First-principles data

monoclinic Bi2Mo3O12 in No. 14; r²SCAN; VB1–VB2 splitting 0.00 eV
triclinic CoO6RuYb2 in No. 2; r2SCAN+U; heat of formation -2.36 eV atom⁻¹